Computed values

Calculations on Zr4CoIr (I422) with r2SCAN meta-GGA yield a states at the Fermi level of 0.93 per eV per atom.